We ran DFT (PBEsol) on MoNbTi2O8 in C2/m, monoclinic (-2% isotropic strain within the (010) plane) and found that its average DOS within approximately ±0.4 eV of the Fermi level is 0.433 states/eV per atom, its spin polarisation near the Fermi level is 22.88 %, its maximum local spin moment is 1.347 μ_B, its strain energy is 10.37 meV per atom and its average of the two in-plane principal stresses (tension taken as positive) is -7.316 GPa. We ran PBEsol+D3(BJ) on K3SbTe4 in R3c, rhombohedral (remark: doubtful: it includes the strain energy of another functional's geometry) and found that its heat of formation is -0.55 eV atom⁻¹. We ran SevenNet-0 (machine-learned potential) on YSn2 in Cmce, orthorhombic and found that its average volume per atom is 27.4 Å^3/atom. We ran DFT (PBEsol) on GaAl2InO6 in R3, rhombohedral (+0.75% [1-100]/[0001] shear strain) (remark: doubtful: the differences between the cells may be largely numerical noise or rounding) and found that its electron effective mass m* is 0.29 m₀. We ran DFT (PBE) on MgCdTe2 in R3m (-2% biaxial strain in the (0001) plane) and found that its directional harmonic mean hole mass ⟨1/mh*⟩⁻¹ is 0.267 m₀. When AlSb2PTe5 in P3m1, trigonal is calculated with rev-vdW-DF2, the heat of formation is -0.04 eV atom⁻¹. When hexagonal BaI2 is calculated with WC, the computed smallest direct gap is 3.325 eV. We ran DFT (PBE) on Os2P3C in Pmn21, orthorhombic (pressure: 8 GPa) and found that its average volume per atom is 13.6 Å^3/atom. When ordered In0.25Ga0.75N in Pm-3m, cubic is calculated with GFN1-xTB (tight binding), the average volume per atom is 11.8 Å^3/atom. When TiMoAl4 in P2/c, monoclinic is calculated with BLYP, the heat of formation is -0.25 eV atom⁻¹. When InCu7O4 in C2/m is calculated with MACE-MPA-0 (machine-learned potential), the bulk modulus is 66 GPa. When CdMnSe2 in P3m1 is calculated with r2SCAN+rVV10, the maximum local spin moment is 4.456 μ_B.